Calculated properties

gas-phase reaction RuO4 + SiH3OH → RuO3(OSiH3)(OH), second reactant: a molecular model of a lone silanol, in its smallest model; surface modeled: silica
functional: PW6B95-D3(BJ)//ωB97X-D3(BJ)
remark: not checked against measurements; a species has a lower, rearranged form
reaction enthalpy at 298 K: 87.4 kJ/mol

pair of neutral Ar and Ba atoms in vacuum, pair energy minus the sum of the isolated-atom energies, lowest state found
functional: scalar-relativistic ωB97M-V
remark: not checked against measurements
interaction energy (0.6 Å apart): 999.2 eV
interaction energy (0.7 Å apart): 608.2 eV
interaction energy (0.8 Å apart): 397.3 eV
interaction energy (0.9 Å apart): 271.0 eV
interaction energy (1 Å apart): 189.7 eV
interaction energy (1.1 Å apart): 133.4 eV

formation of H2O and Si(SiH3)2(OSiH3)2 from H2O2 and Si(SiH3)3(OSiH3) in aqueous solution, in pure water, 1 M undissociated molecules, continuum solvation only
functional: ωB97M-V/SMD//B3LYP-D4
remark: checked against only a few measurements
Gibbs energy of reaction at 25 °C: -517.2 kJ/mol
electronic energy of reaction: -532.4 kJ/mol

gaseous CF3SO3H⁺, doublet, cation of: trifluoromethanesulfonic acid
functional: ωB97X-D3(BJ)
Hirshfeld spin population on each F atom: 0.08
Hirshfeld spin population on the C atom: 0.23
Hirshfeld spin population on the S atom: 0.17
Hirshfeld spin population on the OH group: 0.06
lowest Hirshfeld spin population on one O atom that bears no H: 0.14
highest Hirshfeld spin population on one O atom that bears no H: 0.17

diamond cubic Si (Fd-3m), B on Si's site next to interstitial O, charge -1, C1 but nearly Cs symmetry, local vibrational mode: the 2nd highest of 5
functional: r²SCAN
harmonic wavenumber: 683 cm-1
harmonic wavenumber (64-site cell, one k-point): 684 cm-1
harmonic wavenumber (¹⁰B in place of ¹¹B at the defect's B): 708 cm-1
harmonic wavenumber (³⁰Si in place of ²⁸Si at a Si 1.62 Å from the defect's O): 680 cm-1

MoF6/Mo(110) adsorption system
functional: optB88-vdW//rev-vdW-DF2
remark: the same calculation in rev-vdW-DF2 missed its lab check; an adsorbed state has a lower form, perhaps behind a barrier
adsorption energy (negative if bound): -2.81 eV
formation energy (against Mo(s), HF(g) and H2(g)): -4.68 eV

TiSi2 (Fddd, #70), Br_{i} center, Br on the Si site with the host atom pushed off it, p(Br2) = 1 bar, assuming no compound formation
functional: PBEsol on rescaled r2SCAN geometries
remark: not checked against measurements
log10 of the solubility in Br atoms per host atom (100 °C): -57.4
log10 of the solubility in Br atoms per host atom (400 °C): -34.0
log10 of the solubility in Br atoms per host atom (800 °C): -23.1

a-HfO2-coated a-InGaZnO4, mean line of the regular In atoms inside the amorphous InGaZnO4 in a stack
functional: PBEsol on HSE06 geometries
remark: one small model of the interface
standard deviation over atoms of the initial-state In 3d shift: 0.13 eV